Simulation summary

At the G0W0 from r²SCAN level, NaCa2N (R3m, no. 160) shows a lifetime of electrons at 2 eV by G0W0 of 3.5 fs, an inelastic mean free path of electrons at 2 eV by G0W0 of 1.3 nm, an inelastic mean free path of electrons at 5 eV by G0W0 of 0.4 nm, a lifetime of holes at 2 eV by G0W0 of 10.0 fs and an inelastic mean free path of holes at 2 eV by G0W0 of 1.2 nm.
At the r2SCAN meta-GGA level, dolerophanite (copper oxysulfate) shows a formation energy of -1.09 eV per atom. In experiments on Cu2O(SO4) (C2/m), the formation enthalpy is -927.6 kJ/mol (298 K).
According to HSE06 hybrid DFT, SrV2O5 (Pmmn, no. 59) has a calculated least direct gap of 3.33 eV and a calculated band gap with spin-orbit coupling of 3.27 eV.
According to r2SCAN meta-GGA, PaC (Fm-3m) has a density of 12.27 g/cm³, an energy above competing phases of -55 meV/atom, a cohesive energy of 7.52 eV/atom and a states at Fermi level of 0.76 per eV per atom.
At the DD-r²SCANH with spin-orbit coupling level, GaSiTe (R-3m, no. 166) shows an excess of the least direct gap over the band gap by DD-r2SCANH of 0.44 eV.
At the r2SCAN meta-GGA level, Sc2AlN (C2/c, no. 15) shows a free path beyond which half of the heat is carried at 300 K by the Boltzmann equation in r2SCAN of 36.7 nm and a share of the heat-carrying phonons' scattering that is by four-phonon collisions at 300 K by the Boltzmann equation in r2SCAN of 8.0 %.
According to r2SCAN meta-GGA, TaGa (Cmmm) has a density of 12.73 g/cm³, a cohesive energy of 5.57 eV/atom and a states at Fermi level of 0.38 per eV per atom.
At the Eliashberg theory (on r²SCAN's linear response, with PBEsol's spin-orbit correction) level, Sc2SbI2 (R-3m, no. 166) shows a Sommerfeld coefficient γ in r2SCAN, with any correction for spin-orbit coupling of 5.48 mJ/(mol K²), a superconducting temperature by anisotropic Eliashberg theory in r2SCAN, with any correction for spin-orbit coupling of 0.0 K, an electron-phonon coupling λ of 0.18, a superconducting temperature by isotropic Eliashberg theory of 0.0 K, a product of λ and the phonons' mean square energy in r2SCAN, with any correction for spin-orbit coupling of 65 meV² and a logarithmic mean energy of the phonons that couple in r2SCAN, with any correction for spin-orbit coupling of 15.4 meV.